DFT results

VNbC2 (P4/mmm), on the lattice of TaNbC2 / DFT-PBEsol / calculated bandgap: 0.0 eV
As, free-standing 2D crystal / hybrid DFT (HSE06) / calculated bandgap: 1.4 eV
ordered ZnS0.75Se0.25 (Pm, No. 6), uniaxially strained by -0.75% along [001] / HSE06@PBE / calculated bandgap: 3.0 eV
delafossite CuAlO2 (R-3m) / DFT (LDA) / calculated bandgap: 2.0 eV
Hf2N5Nb2Ti (Immm, No. 71), (010) plane strained biaxially by +2.25%, remaining dimensions unchanged / DFT-PBEsol / calculated bandgap: 0.0 eV
TlCdCl3 (Pm-3m) / r2SCAN0 / calculated bandgap: 4.4 eV
TiTaMo (Imma), +5.4% shear strain between [100] and [001] / DFT (LDA) / calculated bandgap: 0.0 eV
AlAsInP (Pmm2, No. 25) / PBE0@PBE / calculated bandgap: 2.2 eV